Computed values

Compound; Symmetry; Functional; Result
MgGa2Se2S2; R-3m; r2SCAN+rVV10; "hole mass (in the ab plane) 1.8 m_e; hole mass (along c) 42 m_e"
P4O7S; P-1, triclinic; r2SCAN+rVV10; "hole mass (at 8° from a) 1.5 m_e; hole mass (at 20° from [011]) 3.0 m_e; hole mass (at 22° from b) 13 m_e"
WSiO5; C2/c, monoclinic; DFT-r2SCAN; "hole mass (at 4° from the normal to the bc plane) 2.1 m_e; hole mass (at 4° from c) 3.5 m_e; hole mass (along b) 4.1 m_e"
CaEr2S4 (calcium erbium sulfide); Pnma, orthorhombic; DFT-r2SCAN; "hole mass (along c) 0.36 m_e; hole mass (along a) 1.6 m_e; hole mass (along b) 2.8 m_e"